DFT results

| crystal | case | theory | remark | shortest bond length Ni-Al [Å] | longest bond length Ni-Al [Å] | shortest bond length Ni-Ni [Å] | longest bond length Ni-Ni [Å] | bond length Ni-Ga (to the adsorbate) [Å] |
|---|---|---|---|---|---|---|---|---|
| bare NiAl(110) | surface Ni atom (bonded to 6 Al and 4 Ni, and to Ga of the adsorbate; 0.2 Å below the adsorbate-free surface's top heavy atom) beside intact adsorbed GaCl3, coverage 1.08 per nm² | r2SCAN+rVV10 | at best metastable, as a reacted form is lower | 2.38 | 2.54 | 2.74 | 2.96 | 2.28 |